PBEsol ΔSCF on r²SCAN+rVV10 geometries run on clean NiSi(010) surface (indexed in Pnma with b as the shortest axis), surface Ni atom (bonded to 4 Si, and to C and Ga of the adsorbate; 0.4 Å above the adsorbate-free surface's top heavy atom) beside intact adsorbed GaEt3, surface concentration Γ = 0.89 nm⁻² (remark: its lab check passed, but had no case like this; the thin slab distorts; the surface is metastable, as it has a lower form; partly dissociated, with a bond stretched by over 18%; at best metastable, as a reacted form is lower) finished: ΔEB(Ni 2p3/2) relative to the substrate line = -0.51 eV